First-principles data

Measurements on PbI2 (P-3m1) find a density of 6.2 g/cm³ (300 K) and a cohesive energy of 1.97 eV per atom. r²SCAN+rVV10 gives PbI2 (C2/m) a ρ_calc of 6.31 g/cm3, an energy relative to competing phases of 10 meV/atom and an E_coh of 2.73 eV per atom.

As measured, RhGe1.5Se1.5 (alloy, trigonal, R-3) has a density of 7.04 g/cm³ (calculated from X-ray cell). r²SCAN+rVV10 gives ternary skutterudite Rh₂Ge₃Se₃ a ρ_calc of 7.00 g/cm3, an energy relative to competing phases of -49 meV/atom and an E_coh of 4.55 eV per atom.

Experiment gives InAs (F-43m) a density of 5.71 g/cm³ (sphalerite) and a cohesive energy of 3.1 eV per atom (298 K). r²SCAN+rVV10 predicts that indium arsenide has a ρ_calc of 5.60 g/cm3, an energy relative to competing phases of -274 meV/atom and an E_coh of 3.21 eV per atom.

r2SCAN meta-GGA gives Ga₂SrH₂ (P-3m1, trigonal) a ρ_calc of 4.86 g/cm3, an energy relative to competing phases of -74 meV/atom, an E_coh of 2.94 eV per atom and a Fermi-level density of states of 0.03 per eV per atom.